Computed values

According to PET-OMAD-S (machine-learned potential), Y₂ZrScP₂ (space group #71) has a Hill shear modulus of 53.45 GPa, a Young's modulus (Voigt–Reuss–Hill average) of 134.0 GPa, an isotropic Poisson ratio (VRH) of 0.254, a polycrystalline P-wave velocity of 5.592 km/s, a polycrystalline shear wave velocity of 3.213 km/s and a θD^el of 390.8 K.

At the PET-MAD-S 1.6 (machine-learned potential) level, AlGa₃N₃P (space group #8) shows a Hill shear modulus of 84.13 GPa, a Young's modulus (Voigt–Reuss–Hill average) of 213.0 GPa, a maximum zone-centre vibrational frequency of the computational cell of 619.3 1/cm, a mixing energy relative to Ga₄N₃P and Al₄N₃P in the Cm structure of -8.132 meV atom⁻¹, an isotropic Poisson ratio (VRH) of 0.266 and a Vickers hardness predicted by an empirical model of 12.70 GPa.

At the SevenNet-0 (machine-learned potential) level, Mg₂PtZn (space group #194) shows a Hill shear modulus of 26.51 GPa, a Young's modulus (Voigt–Reuss–Hill average) of 72.30 GPa, an elastic stiffness c11 of 138.8 GPa, an elastic stiffness c12 of 97.53 GPa, an elastic stiffness c13 of 49.99 GPa and an elastic stiffness c33 of 132.6 GPa.

According to PET-OMat-S (machine-learned potential), TaPt2Ag (space group P4/mmm) has a Hill shear modulus of 36.65 GPa, a Young's modulus (Voigt–Reuss–Hill average) of 103.2 GPa, an elastic stiffness c11 of 222.6 GPa, an elastic stiffness c12 of 217.7 GPa, an elastic stiffness c13 of 134.3 GPa and an elastic stiffness c33 of 271.7 GPa.

At the MACE-MPA-0 (machine-learned potential) level, Sr₂ZnO₂Br₂ (space group #12) shows a Hill shear modulus of 18.26 GPa, a Young's modulus (Voigt–Reuss–Hill average) of 47.82 GPa, an isotropic Poisson ratio (VRH) of 0.310, a polycrystalline P-wave velocity of 3.800 km/s, a polycrystalline shear wave velocity of 1.996 km/s and a θD^el of 235.8 K.

According to MACE-MPA-0 (machine-learned potential), BaSrPdPtH₈ (space group #8) has a Hill shear modulus of 16.37 GPa, a Young's modulus (Voigt–Reuss–Hill average) of 42.25 GPa, a maximum zone-centre vibrational frequency of the computational cell of 2100 1/cm, a mixing energy relative to Ba₂PdPtH₈ and Sr₂PdPtH₈ in the C2/m structure of 4.626 meV atom⁻¹, an isotropic Poisson ratio (VRH) of 0.291 and a polycrystalline P-wave velocity of 3.213 km/s.

According to MACE-MPA-0 (machine-learned potential), Ba₂IrCu (space group #38) has a Hill shear modulus of 17.77 GPa, a Young's modulus (Voigt–Reuss–Hill average) of 45.87 GPa, an isotropic Poisson ratio (VRH) of 0.290, a polycrystalline P-wave velocity of 2.886 km/s, a polycrystalline shear wave velocity of 1.568 km/s and a θD^el of 166.8 K.

At the CHGNet 0.3.0 (machine-learned potential) level, Ni₃V₂O₈ (space group #2) shows a Hill shear modulus of 16.36 GPa, a Young's modulus (Voigt–Reuss–Hill average) of 43.59 GPa, an isotropic Poisson ratio (VRH) of 0.332, a polycrystalline P-wave velocity of 3.956 km/s, a polycrystalline shear wave velocity of 1.984 km/s and a θD^el of 285.6 K.

According to PET-OMAD-S (machine-learned potential), In₅P₂As₂Sb (space group #8) has a Hill shear modulus of 25.12 GPa, a Young's modulus (Voigt–Reuss–Hill average) of 65.26 GPa, an isotropic Poisson ratio (VRH) of 0.299, a Vickers hardness predicted by an empirical model of 3.794 GPa, a polycrystalline P-wave velocity of 4.045 km/s and a polycrystalline shear wave velocity of 2.166 km/s.

According to SevenNet-l3i5+D3(BJ) (machine-learned potential), Mo2SSe2Te (space group Pm) has a Hill shear modulus of 19.53 GPa, a Young's modulus (Voigt–Reuss–Hill average) of 52.26 GPa and an isotropic Poisson ratio (VRH) of 0.338.

According to DFT (PBEsol), VNbAs₂P₂ (space group #8) has a Hill shear modulus of 106.7 GPa, a Young's modulus (Voigt–Reuss–Hill average) of 258.3 GPa, an isotropic Poisson ratio (VRH) of 0.211, a polycrystalline P-wave velocity of 6.802 km/s, a polycrystalline shear wave velocity of 4.118 km/s and a θD^el of 541.8 K.

At the MACE-MPA-0 (machine-learned potential) level, Zn₆SSe₂Te₃ (space group #6) shows a Hill shear modulus of 22.71 GPa, a Young's modulus (Voigt–Reuss–Hill average) of 59.09 GPa, an isotropic Poisson ratio (VRH) of 0.301, a polycrystalline P-wave velocity of 3.938 km/s, a polycrystalline shear wave velocity of 2.101 km/s and a θD^el of 236.0 K.

According to PET-OMat-S (machine-learned potential), NaRhTe₂ (space group #164) has a Hill shear modulus of 23.82 GPa, a Young's modulus (Voigt–Reuss–Hill average) of 61.08 GPa, an elastic stiffness c11 of 99.49 GPa, an elastic stiffness c12 of 34.18 GPa, an elastic stiffness c13 of 30.54 GPa and an elastic stiffness c33 of 52.67 GPa.

According to PET-MAD-S 1.6 (machine-learned potential), Mg₄Pd₂SnGe (space group #187) has a Hill shear modulus of 34.53 GPa, a Young's modulus (Voigt–Reuss–Hill average) of 89.59 GPa, an elastic stiffness c11 of 140.4 GPa, an elastic stiffness c12 of 81.68 GPa, an elastic stiffness c13 of 29.96 GPa and an elastic stiffness c33 of 116.3 GPa.

According to PET-MAD-S 1.6 (machine-learned potential), Au₂In₂S₃Se (space group #5) has a Hill shear modulus of 12.43 GPa, a Young's modulus (Voigt–Reuss–Hill average) of 31.72 GPa, an isotropic Poisson ratio (VRH) of 0.276, a polycrystalline P-wave velocity of 2.467 km/s, a polycrystalline shear wave velocity of 1.373 km/s and a θD^el of 155.4 K.

At the PET-OMat-S (machine-learned potential) level, KNaZn2As2 (space group P-3m1) shows a Hill shear modulus of 22.86 GPa, a Young's modulus (Voigt–Reuss–Hill average) of 55.30 GPa, an elastic stiffness c11 of 106.2 GPa, an elastic stiffness c12 of 27.49 GPa, an elastic stiffness c13 of 6.56 GPa and an elastic stiffness c33 of 36.95 GPa.